First-principles data

At the HSE06 level, the (001) surface of NaCuF3 (Pnma) (5.4 Å film) shows a conduction band minimum below the vacuum level of 3.70 eV.